With r2SCAN, we obtain for La₃Ni₂Rh₂Si₄ (Immm) a Fermi-level density of states of 0.65 per eV per atom. With r2SCAN, we obtain for CrPt₃Cu₂ (Cmmm) a Fermi-level density of states of 0.65 per eV per atom. Calculations on Ba2Sr4Sb3O2 (I4/mmm) with r2SCAN+rVV10 yield a Fermi-level density of states of 0.48 per eV per atom. With r2SCAN, we obtain for Sr₃CaAu₆Sn₄ (R3̄m) a Fermi-level density of states of 0.35 per eV per atom. With r2SCAN+rVV10, we obtain for PtBi₂Te (R3̄m) a Fermi-level density of states of 0.48 per eV per atom. Calculations on Ni₄PtZn₃ (Pmma) with r2SCAN yield a Fermi-level density of states of 0.70 per eV per atom. Calculations on La₂PtAu₃Ga₄ (P4̄m2) with r2SCAN yield a Fermi-level density of states of 0.49 per eV per atom. With r2SCAN, we obtain for Ca₂PdZn₆ (P3̄m1) a Fermi-level density of states of 0.40 per eV per atom.